First-principles data

KIrHCl6 (P1) by r²SCAN+rVV10 -> Ir-site μ_spin magnitude (incl. SOC) 0.37 μB
double perovskite La2ZnIrO6 by r²SCAN -> Ir-site μ_spin magnitude (incl. SOC) 0.13 μB, total spin moment M_spin with spin–orbit coupling (SOC) 0.22 μB per formula unit
CrSb2 (P-1) by r²SCAN -> Cr-site μ_spin magnitude (incl. SOC) 3.40 μB
KNaIrBr6 (P312) by r²SCAN+rVV10 -> Ir-site μ_spin magnitude (incl. SOC) 0.06 μB, total spin moment M_spin with spin–orbit coupling (SOC) 0.11 μB per formula unit
In2NpI4Br2 (C2/m) by r²SCAN+rVV10 -> Np-site μ_spin magnitude (incl. SOC) 2.86 μB, total spin moment M_spin with spin–orbit coupling (SOC) 2.89 μB per formula unit
Ba7Ir(BO3)6 (R-3) by r²SCAN -> Ir-site μ_spin magnitude (incl. SOC) 0.27 μB, total spin moment M_spin with spin–orbit coupling (SOC) 0.58 μB per formula unit
K3IrF7 (Cm) by r²SCAN -> Ir-site μ_spin magnitude (incl. SOC) 0.09 μB, total spin moment M_spin with spin–orbit coupling (SOC) 0.17 μB per formula unit
BaIrTeO6 (P312) by r²SCAN -> Ir-site μ_spin magnitude (incl. SOC) 0.32 μB, total spin moment M_spin with spin–orbit coupling (SOC) 0.49 μB per formula unit
NiPd2Pt9 (P4/mmm) by r²SCAN -> Ni-site μ_spin magnitude (incl. SOC) 1.16 μB
BiIrO4 (C2/c) by r²SCAN -> Ir-site μ_spin magnitude (incl. SOC) 0.46 μB
V4MnIr5 (P4/mmm) by r²SCAN -> Mn-site μ_spin magnitude (incl. SOC) 3.79 μB, total spin moment M_spin with spin–orbit coupling (SOC) 2.97 μB per formula unit
6H-perovskite Ba3MgIr2O9 by r²SCAN -> Ir-site μ_spin magnitude (incl. SOC) 0.35 μB
Tl2NiI2Cl2 (Fmmm) by r²SCAN+U+rVV10 -> Ni-site μ_spin magnitude (incl. SOC) 1.62 μB
Ag2HfTi2S6 (P-31m) by r²SCAN -> Ti-site μ_spin magnitude (incl. SOC) 0.62 μB
Na2In2IrO6 (C2/m) by r²SCAN -> Ir-site μ_spin magnitude (incl. SOC) 0.14 μB, total spin moment M_spin with spin–orbit coupling (SOC) 0.28 μB per formula unit
Rb2PbPaSe4 (P2/m) by r²SCAN+rVV10 -> Pa-site μ_spin magnitude (incl. SOC) 0.90 μB